Calculated properties

Q: What does hybrid DFT (HSE06) give for Ga on Si's site next to a vacancy of Si in zinc-blende SiGe (space group F-43m) (an ordered alloy, charge 0, spin 1/2, about C1 symmetry, nucleus: Si with 4 Ge at 2.39 to 2.43 Å, 5.95 Å from the atom with the most spin) (remark: the isotropic part lacks core polarization)?
A: The principal ²⁹Si hyperfine value (smallest in size) is -19.8 MHz, the principal ²⁹Si hyperfine value (middle in size) is -20.5 MHz and the principal ²⁹Si hyperfine value (largest in size) is -35.4 MHz.

Q: What does PBEsol on r2SCAN geometries give for vacancy-mediated Ag diffusion in zirconium carbide ZrC (space group Fm-3m) (on the C sublattice, in a pair with one C vacancy) (remark: not checked against measurements)?
A: The solute-vacancy binding energy (positive if they attract) is 0.14 eV.

Q: What does hybrid DFT (HSE06) give for the complex formed by a Li-on-Mg substitution and a Na-on-Mg substitution (Li_Mg–Na_Mg) in magnesium oxide MgO (space group Fm-3m) (charge 0, spin 1, about C2v symmetry, nucleus: Mg with 6 O at 2.07 to 2.15 Å, 2.15 Å from the atom with the most spin, mean of 4 alike) (remark: HSE06, which gave the structure, may spread the hole too far; the isotropic part lacks core polarization)?
A: The principal ²⁵Mg hyperfine value (smallest in size) is 0.92 MHz, the principal ²⁵Mg hyperfine value (middle in size) is 1.19 MHz and the principal ²⁵Mg hyperfine value (largest in size) is 1.27 MHz.

Task: estimate the RPBE result for Mn substituting for Al at the Σ11 (113)[1-10] symmetric tilt grain boundary in L12 Al3Sc (one solute atom per 1.11 nm²) (remark: not checked against measurements).
Answer: Rice-Wang change in the work of separation per solute atom (negative if embrittling) (solute left where the cleavage finds it) 0.77 eV

Q: What does DD-PBE0 on HSE06 geometries give for the complex formed by a F-on-O substitution and a F-on-O substitution (F_O–F_O) in hafnium zirconium oxide HfZrO4 (space group Pc) (polar orthorhombic phase, Hf, Zr alternating by (001) plane, charge -1, spin 1/2, O site (1 Hf, 2 Zr, mean 2.11 Å) plus O site (1 Hf, 2 Zr, mean 2.11 Å), approx. C1 symmetry) (remark: this charge is never the stable one)?
A: The net spin on all the F atoms is 0.10 electrons, the net spin on all the Hf atoms is 0.07 electrons, the net spin on all the O atoms is 0.21 electrons and the net spin on all the Zr atoms is 0.61 electrons.

Q: What does hybrid DFT (HSE06) give for a Co-on-Zr substitution (Co_Zr) in monoclinic O2Zr (charge +2, spin 5/2, about C1 symmetry, nucleus: O with 1 Co at 1.92 Å and 3 Zr at 2.21 to 2.40 Å, 1.92 Å from the atom with the most spin) (remark: a lower, rearranged state exists; the ground state is unsure)?
A: The isotropic ¹⁷O hyperfine coupling a is -4.08 MHz, the axial ¹⁷O hyperfine coupling b (A∥ = a + 2b) is 1.86 MHz, the quadrupole coupling eQVzz/h of ¹⁷O is -4.42 MHz, the field-gradient asymmetry η is 0.40, the net spin on the atom (in its Voronoi cell) is 0.057 electrons and the net s spin on the atom (in its PAW sphere) is 0.003 electrons.

Task: estimate the hybrid DFT (HSE06) result for the complex formed by an O-on-N substitution and a Si-on-Al substitution (O_N–Si_Al) in 2H-AlN (charge +1, spin 1/2, about Cs symmetry, nucleus: Al with 4 N at 1.88 to 1.91 Å, 2.99 Å from the atom with the most spin, mean of 2 alike) (remark: this charge is never the stable one; the isotropic part lacks core polarization).
Answer: principal ²⁷Al hyperfine value (smallest in size) 4.12 MHz, principal ²⁷Al hyperfine value (middle in size) 4.79 MHz and principal ²⁷Al hyperfine value (largest in size) 7.85 MHz

Q: What does DFT (PBEsol) give for the band of the antisymmetric C-H stretch of CH3 bonded to N (the highest in wavenumber of 3 such; 2 modes per cell) at the reacting site after the step SiMe2(NMe2)2 → SiMe2(NMe2)* + NMe2* on pristine m-HfO2(-111) surface (1.3 nm² per periodic cell) (remark: not checked against measurements; the product may have lower forms; rough, from few k-points)?
A: The infrared intensity (per cell, summed over both in-plane directions) is 21 km/mol.

Q: What does r2SCAN+rVV10 give for a Ba-on-Ga substitution (Ba_Ga) in cubic GaSb?
A: The unpaired electrons (charge +1) is 0.0, the unpaired electrons (charge 0) is 1, the unpaired electrons (charge -1) is 0.0 and the local moment on the Ba atom (charge 0, in its PAW sphere) is 0.02 μB.

Q: What does r2SCAN+rVV10 give for (Li, Y) co-doped layered hexagonal ZnO with 16.7% Li and 16.7% Y on the cation sites, layers held flat (relaxed lattice parameters and positions (zero stress), one Zn32Li8Y8O48 SQS, no configurational averaging) (remark: not checked against measurements)?
A: The lattice constant a is 3.487 Å and the lattice constant c is 4.514 Å.

Task: estimate the rev-vdW-DF2 result for CHCCHCO/Rh(100) (remark: this method missed its lab check on binding energies).
Answer: harmonic free energy of adsorption at 10 Pa (200 °C) -3.06 eV, harmonic free energy of adsorption at 10 Pa (300 °C) -2.76 eV and harmonic free energy of adsorption at 10 Pa (400 °C) -2.45 eV

Q: What does DFT (r2SCAN) give for a Zn atom (bonded to 4 O; 3.10 Å from the defect) at interstitial H (charge -1; as H on metal; nearest metals Zn at 1.7 Å, Zn at 1.7 Å, Ga at 2.9 Å, Zn at 3.1 Å and Ga at 3.4 Å) in amorphous 1:3:6 indium-gallium-zinc oxide (remark: such values missed their lab check; a learned potential made the glass; usually not the lowest form at this charge; the sign means little, as η is near 1)?
A: The quadrupole coupling C_Q of ⁶⁷Zn is 14.3 MHz and the field-gradient asymmetry η is 0.91.

Q: What does rev-vdW-DF2 on r2SCAN+rVV10 geometries give for one Ar atom in amorphous Zr2Al2O7 (at one cell's bottleneck, in a ring of 2 Al, 3 Zr and 5 O atoms, centred 1.29 Å from the nearest atom of the undisturbed glass, closest contact Ar to O 2.43 Å) (remark: not checked against measurements; a learned potential made the glass; bonds of the glass change; a lower path may be missing)?
A: The barrier to permeation (highest point of the easiest path through the glass, relative to the free gas) is 5.73 eV and the barrier to diffusion (highest point of the easiest path through the glass, relative to the lowest site) is 2.61 eV.

Q: What does DFT (r2SCAN) give for an Ag-on-Ta substitution (Ag_Ta) in B1 CTa (remark: not checked against measurements)?
A: The isotropic principal value of the elastic dipole (positive if it expands the crystal) is 7.8 eV.

Task: estimate the HSE06 ΔSCF on r2SCAN+rVV10 geometries result for a C atom (in a molecule with no bond to the surface; bonded to 3 H and N; one of 2 alike) of intact adsorbed 1,3-dimethylimidazol-2-ylidene on OH- and H-passivated Si(100)-2×1 (one of each per dimer, OH lining one side of the row and H the other) (θ = 0.85 nm⁻²) (remark: the surface is metastable, as it has a lower form; at best metastable, as a reacted form is lower).
Answer: core-level C 1s binding energy (from the vacuum level of the adsorbate-free surface, calibrated to one measured line) 291.51 eV

Task: estimate the DLPNO-CCSD(T)/CBS//B3LYP-D4 plus ωB97M-V/SMD solvation result for wet-etch cleavage of the B–N linkage in B(NH2)2–NHB(NH2)2 by HF in aqueous solution, a cluster model for boron nitride (3 extra explicit H2O, [etchant] = 1 M, associative pathway) (remark: this method missed its lab check; in ωB97M-V/SMD it lies below a neighboring minimum, so is no barrier from that side).
Answer: Gibbs energy of the second transition state relative to the separated reactants (H transfer, 25 °C) 29.5 kJ/mol and Gibbs energy of the third transition state relative to the separated reactants (H transfer, 25 °C) 27.5 kJ/mol

Task: estimate the HSE06 ΔSCF on r2SCAN geometries result for the complex formed by a Ca-on-Al substitution and an O vacancy defect (Ca_Al–Vac_O) in alpha-Al2O3 (space group R-3c) (charge -1, atom: O with 3 Al at 1.79 to 1.91 Å and 1 Ca at 2.10 Å, 2.1 Å from the defect) (remark: such values missed their lab check).
Answer: core-level O 1s binding-energy shift (relative to the perfect crystal) -1.11 eV

Task: estimate the ωB97M-V//ωB97X-D3(BJ) result for an intermediate in the gas-phase ligand-exchange reaction ReF6 + AlI3 → ReF5I + AlFI2 (doublet, old and new bonds both present) (remark: not checked against measurements; strong spin-orbit coupling is left out).
Answer: enthalpy at 298 K relative to the separated reactants -22.8 kJ/mol

Q: What does r2SCAN on r2SCAN+rVV10 geometries give for a surface Zn atom (bonded to 3 O, and to Cl of the adsorbate; level with the adsorbate-free surface's top heavy atom; Zn-O 1.89 to 2.00 Å, Zn-adsorbate Cl 2.46 Å) beside reacted HCl (split into Cl (on Zn) and H (on O)) on bare wurtzite ZnO(10-10) (coverage 0.75 per nm²) (remark: other products may be lower)?
A: The Bader charge of Zn (ground state) is 1.26 e and the Bader charge of Zn (with the core hole, counting its charge) is 1.82 e.

Q: What does r2SCAN-D4//ωB97X-D3(BJ) give for the reactant complex of the gas-phase abstraction Cu(P(CH3)3)(acac) + H → Cu(P(CH2)(CH3)2)(acac) + H2 (doublet; acac: acetylacetonate) (remark: not checked against measurements)?
A: The enthalpy at 298 K relative to the separated reactants is -114.2 kJ/mol.

Task: estimate the hybrid DFT (HSE06) result for Lu_W in free-standing monolayer 2H-WSe2 (remark: a further charge may be stable).
Answer: most stable charge with Fermi level in mid gap -1 e, highest stable charge 0.00 e and lowest stable charge -2 e

Task: estimate the DFT (r2SCAN) result for an O atom (bonded to 4 In; 3.46 Å from the defect) at interstitial H (charge -1; as a hydroxyl; nearest metals Zn at 2.4 Å, In at 2.5 Å, Zn at 2.7 Å, In at 2.8 Å and In at 3.0 Å) in amorphous 4:1:1 indium-gallium-zinc oxide (remark: such values missed their lab check; a learned potential made the glass; it may ionize in a larger cell; metals trap two of the electrons, and in HSE06 such forms are almost never as stable as charge +1; the sign means little, as η is near 1).
Answer: quadrupole coupling C_Q of ¹⁷O -1.82 MHz and field-gradient asymmetry η 0.95

Task: estimate the r2SCAN ΔSCF on r2SCAN+rVV10 geometries result for a Ga atom (in C2H6Ga; bonded to 2 C, and to 2 N of the surface) of the adsorbed product of the step N-H* + GaMe3 → N-GaMe2* + CH4 on GaN(10-10) with coadsorbed NH2 and H, one on each first-layer Ga and N atom, respectively (θ = 1.01 nm⁻²) (remark: its lab check passed, but had no case like this; the product may have lower forms).
Answer: core-level Ga 2p3/2 binding-energy shift (relative to the substrate's own line) -0.05 eV, initial-state part of the Ga 2p3/2 shift (relative to the substrate's own line) -0.29 eV and final-state (screening) part of the Ga 2p3/2 shift (relative to the substrate's own line) 0.24 eV

Q: What does harmonic transition-state theory on optB88-vdW//rev-vdW-DF2 give for the reaction SiHI2* → SiHI* + I* on Si-terminated HfSi(210) (axes b < c < a) (remark: the same calculation in rev-vdW-DF2 missed its lab check on barriers; an adsorbate has partly split)?
A: The log10 of the forward rate constant in s⁻¹ (200 °C) is 11.0, the log10 of the forward rate constant in s⁻¹ (300 °C) is 11.2 and the log10 of the forward rate constant in s⁻¹ (400 °C) is 11.4.